DFT results

We ran DFT (PBEsol) on a neutral Ta vacancy defect (4-fold site) in Ta4IrC2 [Cmcm] (42-atom cell) and found that its density of states within about 0.4 eV of the Fermi level is 0.487 states/eV per atom.
We ran r2SCAN+SOC on an Ir3Rh2(110) slab [I4/mmm] (5.7 Å film) and found that its calculated band gap is 0.00 eV.
We ran rev-vdW-DF2 on AgHS [Aem2] (remark: doubtful: it includes the strain energy of another functional's geometry) and found that its formation energy is -0.13 eV per atom.
We ran rev-vdW-DF2 on a ScPtSn(11-20) slab [P63mc] (9.0 Å film) and found that its work function is 4.52 eV.